First-principles data

According to AM05, Ni2O4Zn spinel (FM state) has a magnetic moment of 0.28 Bohr magnetons per atom.
According to HSE, Ni4TiSiO8 (F-43m) (on the lattice of Ni4TiGeO8) has a magnetic moment of 0.57 Bohr magnetons per atom.
According to r²SCAN, Cr3Li4MnO8 (No. 2) has a magnetic moment of 0.06 Bohr magnetons per atom.
According to GGA-PBE, CoCu3Al5 (P2/m) (at 2 GPa) has a magnetic moment of 0.05 Bohr magnetons per atom.
At the RPBE level, HfNbO8V2 (No. 3) shows a magnetic moment of 0.25 Bohr magnetons per atom.
According to GGA-PBEsol, CuLiO4P (No. 148) (remark: not the ground state) has a magnetic moment of 0.00 Bohr magnetons per atom.
According to GGA-PBEsol, MnO6Pr2Ti (No. 225) (remark: not the ground state; doubtful) has a magnetic moment of 0.63 Bohr magnetons per atom.
At the GGA-PBEsol level, Co2NbNi (No. 123) shows a magnetic moment of 0.19 Bohr magnetons per atom.
According to GGA-PBEsol, Fe2O6PbSn (No. 123) (at p = 1.5 GPa) has a magnetic moment of 0.64 Bohr magnetons per atom.
According to PBE+U, CdO5V2 (No. 59) has a magnetic moment of 0.00 Bohr magnetons per atom.
At the r²SCAN level, Cr2O5Zr (No. 63) shows a magnetic moment of 0.75 Bohr magnetons per atom.
At the GGA-PBEsol level, FeO (F-43m) (on the lattice of FeN) (remark: doubtful) shows a magnetic moment of 0.00 Bohr magnetons per atom.
At the GGA-PBEsol level, wurtzite manganese mononitride shows a magnetic moment of 0.62 Bohr magnetons per atom.
At the GGA-PBE level, a 2D sheet of Bi2MnS2Te2 shows a magnetic moment of 0.71 Bohr magnetons per atom.
According to GGA-PBEsol, tetragonal CoLa2O4 (No. 139) has a magnetic moment of 0.32 Bohr magnetons per atom.
At the AM05 level, a 2D sheet of Bi2MnS4 (isotropic in-plane strain of -1%) shows a magnetic moment of 0.71 Bohr magnetons per atom.